Calculated properties

1. ScZrMoO₆ (space group P4₂nm), (110) face, O termination above 2 O, from the bulk band edges: r2SCAN+U E_vac − E_VBM 6.62 eV
2. Ba2NF (space group R-3m): r²SCAN E above hull 0.0 meV/atom, cohesive energy (E_coh) 4.40 eV per atom, density ρ 5.57 g/cm³
3. LaYO₃ (space group Ibca), (111) face, 2 O termination above O, from the bulk band edges: r²SCAN E_vac − E_VBM 5.52 eV
4. GeSb₄Te₆S (space group P3̄m1), (0001) face, Te termination above Sb and S, from the bulk band edges: HSE06 E_vac − E_VBM 4.70 eV